First-principles data

compound; space group; functional; C11 [GPa]; C12 [GPa]; C13 [GPa]; C22 [GPa]; C23 [GPa]; C33 [GPa]
MnAl5; #51; r2SCAN; 181; 57.0; 39.0; 107; 64.6; 178
Fe3Al5O12; #12; r2SCAN+U; 339; 136; 116; 363; 112; 335